formula & symmetry & case & theory & remark & highest Γ-point phonon frequency [cm^-1] \\
\hline
Co$_3$Rh$_3$ScP$_4$ & Pm & - & PET-OMat-S (machine-learned potential) & without LO-TO splitting & 469 \\
Al$_{12}$CuRu & Amm2 & pressurized to 5 GPa & r2SCAN meta-GGA & without LO-TO splitting & 466 \\
B4PN3 & P-43m & - & r2SCAN meta-GGA & without LO-TO splitting & 1190 \\
GaInPAs & R3m & biaxially strained by +1.2% in the (0001) plane & PET-MAD-S 1.6 (machine-learned potential) & without LO-TO splitting & 319 \\
GaAl6PAs6 & Cm & - & GFN1-xTB (tight binding) & without LO-TO splitting & 408 \\
HgNdMgLi & F$\bar{4}$3m & - & PET-OMat-S (machine-learned potential) & not the ground state; without LO-TO splitting & 245 \\
ordered Ga$_{0.875}$In$_{0.125}$As & Pm & - & MACE-MPA-0 (machine-learned potential) & without LO-TO splitting & 247 \\
PtNa$_2$O$_2$ & Immm & biaxially strained by +2.4% in the (001) plane & PET-OMAD-S (machine-learned potential) & without LO-TO splitting & 545 \\